First-principles data

r2SCAN gives a Sr substitutional on Si (SrSi) in 4H-carborundum [#186] (2a site, CN = 4 (C), d_avg = 1.88 Å) a dNN(Sr–C) at q = -1 of 2.29 angstrom, a distance of the Sr atom from the lattice site, charge -1 of 0.19 angstrom, a dNN(Sr–C) at q = -2 of 2.32 angstrom and a distance of the Sr atom from the lattice site, charge -2 of 0.03 angstrom.